According to r2SCAN, Zr4FeCu3 (P4/mmm, tetragonal) has a single-crystal elastic constant C13 of 99.33 GPa, a single-crystal elastic constant C33 of 166.7 GPa, a single-crystal elastic constant C44 of 35.67 GPa, a maximum local spin moment of 1.841 μ_B, an isotropic Poisson ratio (VRH) of 0.359 and a longitudinal acoustic velocity (polycrystalline average) of 4.845 km s⁻¹.
At the PBEsol level, CoPtCu6 (P-6m2) (on the lattice of CoPtNi6) shows a single-crystal elastic constant C13 of 164.0 GPa, a single-crystal elastic constant C33 of 407.0 GPa, a single-crystal elastic constant C44 of 58.09 GPa, a maximum local spin moment of 1.355 μ_B, an isotropic Poisson ratio (VRH) of 0.377 and a longitudinal acoustic velocity (polycrystalline average) of 5.355 km s⁻¹.
According to r2SCAN, Mg2BeCd3S6 (P3m1, trigonal) has a single-crystal elastic constant C13 of 45.88 GPa, a single-crystal elastic constant C33 of 120.2 GPa, a single-crystal elastic constant C44 of 16.02 GPa, an isotropic Poisson ratio (VRH) of 0.384, a longitudinal acoustic velocity (polycrystalline average) of 4.855 km s⁻¹ and a polycrystalline shear wave velocity of 2.106 km s⁻¹.
According to r2SCAN, Mn6Zn7 (R-3m) (remark: not the ground state) has a single-crystal elastic constant C13 of 55.16 GPa, a single-crystal elastic constant C33 of 175.6 GPa, a single-crystal elastic constant C44 of 43.41 GPa, a maximum local spin moment of 4.136 μ_B, an isotropic Poisson ratio (VRH) of 0.275 and a longitudinal acoustic velocity (polycrystalline average) of 4.767 km s⁻¹.